Calculated properties

According to r²SCAN+rVV10, the band of the antisymmetric Hf-O stretch of O bonded to two Hf (one mode per cell) at the reacting site before the step O-HfCl3* + H2O → O-HfCl2(OH)* + HCl (earlier: HfCl4 binds at O-H and loses Cl as HCl) on amorphous HfO2 with a surface OH density of 6.7 nm⁻² (in-plane cell area of 1.2 nm²) (remark: such values missed their lab check in r2SCAN+rVV10; one small patch, and a learned potential made the glass) has a vibrational frequency in the harmonic approximation of 805 cm⁻¹ and a vibrational wavenumber in the harmonic approximation with hydrogen exchanged for deuterium of 808 cm⁻¹.

At the DD-RSH-CAM level, Ag incorporated on the Hf sublattice in ordered Hf0.5Zr0.5O2 (#65) shows an Ag–O nearest-neighbour bond length for charge +1 of 2.01 Å, a magnitude of the Ag displacement from its lattice site for defect charge +1 of 0.00 Å, an Ag–O nearest-neighbour bond length for charge -1 of 2.14 Å, a magnitude of the Ag displacement from its lattice site for defect charge -1 of 0.00 Å, an Ag–O nearest-neighbour bond length for charge -2 of 2.16 Å and a magnitude of the Ag displacement from its lattice site for defect charge -2 of 0.00 Å.

At the r²SCAN+rVV10 level, CoCp2 adsorbed on Ge(100)-(2×1), with one Cl on each dimer atom (molecular adsorption, coverage 0.78 nm⁻²) (remark: not checked against measurements; the gap nearly closes, so it's sensitive to the cell and method) shows an adsorbate binding energy Eb (more negative = stronger binding) of -1.08 eV.

At the HISS level, a near-interface O vacancy with incorporated H in the GeO2/Ge(001) stack (within non-crystalline GeO2, 0.4 Å from interface no. 1) (remark: one site in one model; the passivant doesn't stay bonded at the defect; not checked against measurements) shows an Eb(H) at constant q = +2 (vs. free H atom, Eb > 0 means bound) of 1.83 eV, an Eb(H) at constant q = 0 (vs. free H atom, Eb > 0 means bound) of 2.11 eV, an Eb(H) at constant q = -1 (vs. free H atom, Eb > 0 means bound) of 3.13 eV and an E_bind (isolated H atom reference, EF = E_CBM(Ge), > 0 if bound) of 2.67 eV.

At the r2SCAN level, Rh incorporated on the Ga sublattice in cubic gallium monophosphide (net magnetization 2 μB (q = 0), 3 μB (q = -1), metastable geometry for q = 0) (remark: from an extrapolated curve; such barriers missed their lab check, and real ones can be far lower) shows a classical activation energy for hole capture at charge -1, from the CC diagram of 0.78 eV.

At the HSE06 on r²SCAN+rVV10 geometries level, zb-Al0.75Sc0.25N:Zn,Hf with Zn on 2.08% and Hf on 2.08% of cation sites (cell and ions relaxed to zero stress, single Al34Sc12HfZnN48 SQS cell) (remark: not checked against measurements) shows a valence-band maximum relative to that of the wurtzite phase, aligned at the anions of 0.08 eV and a CBO with respect to the wurtzite phase (anion-aligned, positive if higher than in wurtzite) of -0.96 eV.

According to r²SCAN+rVV10//rev-vdW-DF2, cyclo-C(CH3)CH(O)CHCCH adsorbed on Ir(100) (remark: the same calculation in rev-vdW-DF2 missed its lab check) has a ΔEf (vs. CH4(g), H2O(g), H2(g)) of 5.77 eV.

According to r²SCAN ΔSCF on HSE06 geometries, a Ge atom (bonded to 2 Ge at 2.46 Å and 1 Si at 2.46 Å; 2.0 Å from the defect's centre; 6.5 Å into the Si0.5Ge0.5 from the interface) at a Ge vacancy (charge -1; spin moment 1 μB; 7.8 Å into the Si0.5Ge0.5 from the interface) in a stack of heteroepitaxial Si0.5Ge0.5 on Si(001) constrained to the substrate's in-plane lattice constant (remark: atoms' shifts narrowly missed their lab check; one small model of the interface; the mean of any spin-split line) has a ΔEB(Ge 2p) with respect to the mean EB inside the Si0.5Ge0.5 without the defect of -0.77 eV.

At the PBEsol level, diffusion of the interstitial H along the coincidence interface of tetragonal MoSi2(110) with Ti-terminated TiN(111) (4:9 surface unit cells, twist angle 0.1°, in-plane strain in TiN of 0.9% and 0.6%) (remark: the same calculation in r2SCAN missed its lab check; an idealized interface) shows a defect segregation energy with respect to bulk MoSi2 (negative = bound) of -1.26 eV.

According to r²SCAN-D4//ωB97X-D3(BJ), the protonolysis reaction Hf(CH3O)4(g) + HCOOH(g) → Hf(CH3O)3(HCOO)(g) + CH3OH(g) (remark: the same calculation in ωB97M-V missed its lab check on transition metals' reaction enthalpies) has a molar reaction enthalpy ΔrH at T = 298 K of -34.6 kJ/mol.

According to r2SCAN, interstitial H in WSi2 (I4/mmm) (most stable site, H next to 2 Si and 2 W) has a minimum H-Si distance of 1.80 Å, a minimum H-W distance of 1.85 Å and a distance between the H atom and the closest Si site of the perfect lattice of 1.65 Å.

According to r2SCAN, Sc incorporated on the Al sublattice in zinc blende aluminium arsenide (#216) (lowest-energy structure taken separately for each charge) (remark: not checked against measurements) has a relaxation volume in charge state 0 of 10.7 Å3, a slope of the defect formation energy versus biaxial strain in the (001) plane (tensile positive) for charge state 0 of -53 meV/% and a strain derivative of the defect formation energy under uniaxial tension along [110], charge state 0 of -26 meV/%.